DFT results

r2SCAN+SOC gives CuGa$_{3}$Y$_{2}$Zn$_{4}$ in P$\bar{4}$m2 (under biaxial strain of -2% in the (100) plane) (remark: doubtful) a DOS near E$_{F}$ (about ±0.2 eV) of 0.306 states/eV per atom.
r2SCAN+D3(BJ)+SOC predicts that C6H4BCl3N2Te in C2/m (on the lattice of C6H4BCl3N2Se) has an effective mass of electrons of 1.89 m0.
LDA gives Ti2MoGe6 in C222 (+1% biaxial strain in the (001) plane) a V/N of 15.1 Å³ per atom.
GAM gives Co$_{4}$Ge$_{6}$Mn in I$\bar{4}$2m a V/N of 14.7 Å³ per atom.
B1WC predicts that Cd$_{2}$STe$_{3}$Zn$_{2}$ in R3m has a calculated direct gap E$_{g}$,dir of 0.915 eV.
LDA gives CuCoP2O7 in C2 (at 16 GPa) (remark: doubtful: the run may have ended in a false, metastable or unconverged electronic or spin state) a maximum spin magnetic moment on a single atom of 2.603 μ_B.
r2SCANh predicts that RbSe$_{4}$TlY$_{2}$ in P$\bar{6}$m2 (under biaxial strain of -1% in the (11$\bar{2}$0) plane) has a calculated direct gap E$_{g}$,dir of 3.501 eV.
r2SCAN gives CoPt4Zn in P4/mmm an enthalpy of formation of -0.29 eV atom⁻¹.
GAM gives At$_{2}$Ge in P6$_{3}$mc (fixed SnAt$_{2}$ cell) an effective mass of electrons of 0.23 m0.
rev-vdW-DF2 predicts that ClCoTe in C2/m (remark: doubtful) has a reciprocal of the direction-averaged inverse hole effective mass of 1.675 m0.
HSE06 gives PdSc$_{2}$Zr in P4/mmm a DOS near E$_{F}$ (about ±0.2 eV) of 0.705 states/eV per atom and an average electron speed at the Fermi level of 4.278 10⁵ m/s.
r2SCAN predicts that InNaO in Pmmm (at 2.5 GPa) has a ρ$_{calc}$ of 5.414 g/cm3, an average nearest-neighbour interatomic distance of 2.245 Å and a Na-site bond length averaged over the 2 nearest neighbours of 2.308 Å.